Computed values

Ce-substituted Pbca HfO<sub>2</sub> (antipolar orthorhombic), Ce/(all cations) = 6.25%, clamped to the polar phase's (111) plane at -1% biaxial strain, in its own lowest orientation, one quasi-random Hf30Ce2O64 cell by r2SCAN+rVV10 -> ECN(Ce) 6.8, mean bond distance of Ce to its bonded neighbours 2.252 Å, ECN(Hf) 6.9, mean bond distance of Hf to its bonded neighbours 2.131 Å, ECN(O) 3.4, mean bond distance of O to its bonded neighbours 2.134 Å
polar orthorhombic (Pca21) Hf0.5Zr0.5O2 with Ce on 6.25% of the cation sites, (001) film at -1% biaxial strain, one quasi-random Hf15Zr15Ce2O64 cell by r2SCAN+rVV10 -> ECN(Ce) 6.7, mean bond distance of Ce to its bonded neighbours 2.255 Å, ECN(Hf) 6.8, mean bond distance of Hf to its bonded neighbours 2.128 Å, ECN(Zr) 6.8, mean bond distance of Zr to its bonded neighbours 2.140 Å